First-principles data

[GGA-PBEsol] rhombohedral CrFeO₃ (space group R-3, No. 148), V_{Cr} (q = 0) center, 40-atom cell: average nearest-neighbor outward relaxation at the defect site = 0.178 Å, largest displacement of a host atom = 0.205 Å
[rev-vdW-DF2] W2Mo2Se7Te (space group Pm), neutral Mo-on-Se antisite (site 2 of 7), 24-atom cell: average nearest-neighbor outward relaxation at the defect site = -0.045 Å, largest displacement of a host atom = 0.125 Å
[GGA-PBE] tetragonal PtNiSi (space group I-4m2, No. 119), Ni_{Si} (q = 0) center, 24-atom cell: average nearest-neighbor outward relaxation at the defect site = 0.036 Å, largest displacement of a host atom = 0.037 Å
[GGA-PBE] orthorhombic CrTiHfN₃ (space group Imm2, No. 44), V_{Hf} (q = 0) center, 30-atom cell: average nearest-neighbor outward relaxation at the defect site = 0.062 Å, largest displacement of a host atom = 0.244 Å
[GGA-PBEsol] orthorhombic TiTaSi₄ (space group Amm2, No. 38), Ta_{Ti} (q = 0) center, 30-atom cell: average nearest-neighbor outward relaxation at the defect site = 0.031 Å, largest displacement of a host atom = 0.041 Å
[GGA-PBEsol] cubic Ru₃Pt (space group Pm-3m, No. 221), Pt_{Ru} (q = 0) center, 32-atom cell: average nearest-neighbor outward relaxation at the defect site = 0.025 Å, largest displacement of a host atom = 0.027 Å
[GGA-PBE] CdCuSb (space group F-43m), neutral Cd vacancy, 24-atom cell: average nearest-neighbor outward relaxation at the defect site = -0.051 Å, largest displacement of a host atom = 0.059 Å
[GGA-PBE] HfN (space group I4/mmm), neutral Hf vacancy, under +0.75% of biaxial strain in the (001) plane, 32-atom cell: average nearest-neighbor outward relaxation at the defect site = 0.060 Å, largest displacement of a host atom = 0.066 Å
[GGA-PBE] orthorhombic SnGe₂N₄ (space group Imma, No. 74), V_{Ge} (q = 0) center (6-fold site), 28-atom cell: average nearest-neighbor outward relaxation at the defect site = 0.199 Å, largest displacement of a host atom = 0.286 Å
[r²SCAN] orthorhombic BaSi₆N₈O (space group Imm2, No. 44), V_{Si} (q = 0) center (next to 3 N and 1 O), 32-atom cell: average nearest-neighbor outward relaxation at the defect site = 0.092 Å, largest displacement of a host atom = 0.193 Å
[GGA-PBEsol] rhombohedral Zr₂Ta₃ (space group R-3m, No. 166), V_{Ta} (q = 0) center (14-fold site), 35-atom cell: average nearest-neighbor outward relaxation at the defect site = -0.152 Å, largest displacement of a host atom = 1.409 Å
[GGA-PBE] trigonal ordered Ga₀.₇₅Al₀.₂₅N (space group P3m1, No. 156), V_{Al} (q = 0) center, 32-atom cell: average nearest-neighbor outward relaxation at the defect site = 0.248 Å, largest displacement of a host atom = 0.275 Å
[GGA-PBEsol] PtPdTe4 (space group P21/c), neutral Pd-on-Pt antisite, 24-atom cell: average nearest-neighbor outward relaxation at the defect site = 0.008 Å, largest displacement of a host atom = 0.022 Å
[r²SCAN] monoclinic NaMgBO₃ (space group C2/c, No. 15), V_{O} (q = 0) center (5-fold site), 36-atom cell: average nearest-neighbor outward relaxation at the defect site = -0.182 Å, largest displacement of a host atom = 0.182 Å
[GGA-PBEsol] rhombohedral CdBe₄S₃Se₂ (space group R3m, No. 160), Se_{S} (q = 0) center (site 1 of 3), 40-atom cell: average nearest-neighbor outward relaxation at the defect site = 0.077 Å, largest displacement of a host atom = 0.087 Å
[r²SCAN] cubic ordered Hf₀.₇₅Ti₀.₂₅N (space group Pm-3m, No. 221), V_{Hf} (q = 0) center, 32-atom cell: average nearest-neighbor outward relaxation at the defect site = 0.049 Å, largest displacement of a host atom = 0.093 Å
[GGA-PBEsol] monoclinic In₂Ga₃AlAs₆ (space group Pm, No. 6), V_{In} (q = 0) center (site 1 of 2), 24-atom cell: average nearest-neighbor outward relaxation at the defect site = -0.316 Å, largest displacement of a host atom = 0.455 Å
[PBE+D3(BJ)] trigonal NbW₃S₄Se₄ (space group P3m1, No. 156), V_{W} (q = 0) center (site 3 of 3), 36-atom cell: average nearest-neighbor outward relaxation at the defect site = -0.003 Å, largest displacement of a host atom = 0.153 Å
[r²SCAN] β-cesium chloride, V_{Cs} (q = 0) center, 32-atom cell: average nearest-neighbor outward relaxation at the defect site = 0.164 Å, largest displacement of a host atom = 0.164 Å
[GGA-PBE] trigonal Ta₂VN₃ (space group P3, No. 143), v_{V} (q = 0) center (3-fold site), 36-atom cell: average nearest-neighbor outward relaxation at the defect site = 0.060 Å, largest displacement of a host atom = 0.060 Å
[GGA-PBEsol] tetragonal In₂GaPAs₂ (space group P-4m2, No. 115), Ga_{In} (q = 0) center (next to 2 As and 2 P), 24-atom cell: average nearest-neighbor outward relaxation at the defect site = -0.139 Å, largest displacement of a host atom = 0.147 Å
[LDA] rhombohedral ordered Ga₀.₅Al₀.₅Sb (space group R3m, No. 160), Sb_{Ga} (q = 0) center, 28-atom cell: average nearest-neighbor outward relaxation at the defect site = 0.279 Å, largest displacement of a host atom = 0.302 Å
[GGA-PBE] trigonal MgHg₃Zn₂S₆ (space group P3m1, No. 156), V_{Hg} (q = 0) center (site 2 of 3), 36-atom cell: average nearest-neighbor outward relaxation at the defect site = -0.176 Å, largest displacement of a host atom = 0.220 Å
[PBE+D3(BJ)] rhombohedral WSSe (space group R3m, No. 160), V_{S} (q = 0) center, 36-atom cell: average nearest-neighbor outward relaxation at the defect site = -0.031 Å, largest displacement of a host atom = 0.096 Å
[GGA-PBE] monoclinic YSc₂N₃ (space group C2/m, No. 12), V_{N} (q = 0) center (next to 5 Sc and 1 Y), 24-atom cell: average nearest-neighbor outward relaxation at the defect site = 0.078 Å, largest displacement of a host atom = 0.103 Å
[GGA-PBE] Co9S8 (space group I4/mmm), neutral S vacancy (4-fold site), 34-atom cell: average nearest-neighbor outward relaxation at the defect site = -0.390 Å, largest displacement of a host atom = 0.392 Å
[GGA-PBEsol] orthorhombic CuAl₇ (space group Pmmm, No. 47), V_{Cu} (q = 0) center, 32-atom cell: average nearest-neighbor outward relaxation at the defect site = -0.009 Å, largest displacement of a host atom = 0.033 Å
[rVV10] hexagonal graphite (carbon), V_{C} (q = 0) center (site 2 of 2), 48-atom cell: average nearest-neighbor outward relaxation at the defect site = 0.029 Å, largest displacement of a host atom = 0.034 Å
[GGA-PBEsol] tetragonal ordered HfVGe₀.₅Si₀.₅ (space group P4mm, No. 99), Si_{Ge} (q = 0) center, 24-atom cell: average nearest-neighbor outward relaxation at the defect site = -0.019 Å, largest displacement of a host atom = 0.024 Å
[GGA-PBE] trigonal ordered Sn₀.₂₅Si₁.₂₅Ge₀.₅C (space group P3m1, No. 156), Si_{Ge} (q = 0) center (3-fold site), 36-atom cell: average nearest-neighbor outward relaxation at the defect site = -0.038 Å, largest displacement of a host atom = 0.050 Å
[r²SCAN] rhombohedral ZrTaC₂ (space group R-3m, No. 166), V_{Zr} (q = 0) center, 28-atom cell: average nearest-neighbor outward relaxation at the defect site = 0.064 Å, largest displacement of a host atom = 0.088 Å
[GGA-PBE] monoclinic LiPSe₂ (space group Cc, No. 9), V_{Se} (q = 0) center (2-fold site), under +2.4% of biaxial strain in the (100) plane (on the ordered crystal's own axes), 32-atom cell: average nearest-neighbor outward relaxation at the defect site = -0.607 Å, largest displacement of a host atom = 1.377 Å